Q: What does r2SCAN give for intermetallic La$_2$NiPt$_4$Sn$_3$ (P-4m2)?
A: The unsigned on-site spin magnetic moment (Ni, w/ SOC) is 0.40 Bohr magnetons and the net spin magnetic moment including spin–orbit interaction is 0.47 μB per formula unit.

Q: What does r2SCAN give for SrFeIO$_6$ (P312)?
A: The unsigned on-site spin magnetic moment (Fe, w/ SOC) is 3.92 Bohr magnetons.

Q: What does r2SCAN+rVV10 give for K3Ac2PuS6 (C2/m)?
A: The unsigned on-site spin magnetic moment (Pu, w/ SOC) is 4.59 Bohr magnetons and the net spin magnetic moment including spin–orbit interaction is 4.86 μB per formula unit.

Q: What does r2SCAN+rVV10 give for the thallium copper protactinium sulfide Tl$_2$CuPa$_2$S$_6$ (C2/m)?
A: The unsigned on-site spin magnetic moment (Pa, w/ SOC) is 0.35 Bohr magnetons and the net spin magnetic moment including spin–orbit interaction is 0.82 μB per formula unit.

Task: estimate the r2SCAN+rVV10 result for the scandium plutonium chloride ScPu$_2$Cl$_6$ (C2/m).
Answer: unsigned on-site spin magnetic moment (Sc, w/ SOC) 0.40 Bohr magnetons, unsigned on-site spin magnetic moment (Pu, w/ SOC) 5.03 Bohr magnetons and net spin magnetic moment including spin–orbit interaction 12.73 μB per formula unit

Task: estimate the r2SCAN result for PdPtAu (P3m1).
Answer: unsigned on-site spin magnetic moment (Pd, w/ SOC) 0.00 Bohr magnetons and net spin magnetic moment including spin–orbit interaction 0.00 μB per formula unit

Task: estimate the r2SCAN result for the cesium rubidium iridium oxide Cs$_2$Rb$_2$IrO$_4$ (C2/m).
Answer: unsigned on-site spin magnetic moment (Ir, w/ SOC) 1.12 Bohr magnetons and unsigned on-site spin magnetic moment (O, w/ SOC) 0.26 Bohr magnetons

Q: What does r2SCAN+rVV10 give for the potassium lead plutonium chloride KPbPu$_2$Cl$_8$ (Pmmm)?
A: The unsigned on-site spin magnetic moment (Pu, w/ SOC) is 4.99 Bohr magnetons and the net spin magnetic moment including spin–orbit interaction is 10.70 μB per formula unit.

Q: What does r2SCAN give for the manganese platinum germanide Mn$_2$PtGe (P4/mmm)?
A: The unsigned on-site spin magnetic moment (Mn, w/ SOC) is 3.87 Bohr magnetons.

Task: estimate the r2SCAN result for the europium platinum hydride Eu$_2$PtH$_4$ (I4/mmm).
Answer: unsigned on-site spin magnetic moment (Eu, w/ SOC) 6.53 Bohr magnetons and net spin magnetic moment including spin–orbit interaction 13.94 μB per formula unit

Task: estimate the r2SCAN+U result for the actinium aluminum neptunium oxide AcAlNpO$_6$ (P312).
Answer: unsigned on-site spin magnetic moment (Np, w/ SOC) 0.98 Bohr magnetons and net spin magnetic moment including spin–orbit interaction 0.94 μB per formula unit

Task: estimate the r2SCAN result for the thallium magnesium manganese oxide Tl$_2$MgMnO$_6$ (R3).
Answer: unsigned on-site spin magnetic moment (Mn, w/ SOC) 2.49 Bohr magnetons

Q: What does r2SCAN give for Sr$_2$Cu$_2$TeO$_6$Br$_2$ (P2$_1$/c)?
A: The unsigned on-site spin magnetic moment (Cu, w/ SOC) is 0.62 Bohr magnetons.

Q: What does r2SCAN give for intermetallic HfV$_2$Al$_4$ (I4/mmm)?
A: The unsigned on-site spin magnetic moment (V, w/ SOC) is 1.43 Bohr magnetons.

Q: What does r2SCAN+U give for Ba2La4CuPtO10 (Cmmm)?
A: The unsigned on-site spin magnetic moment (Cu, w/ SOC) is 0.62 Bohr magnetons and the net spin magnetic moment including spin–orbit interaction is 1.00 μB per formula unit.

Task: estimate the r2SCAN result for half-Heusler TiFeSb.
Answer: unsigned on-site spin magnetic moment (Ti, w/ SOC) 0.84 Bohr magnetons, unsigned on-site spin magnetic moment (Fe, w/ SOC) 2.04 Bohr magnetons and net spin magnetic moment including spin–orbit interaction 0.98 μB per formula unit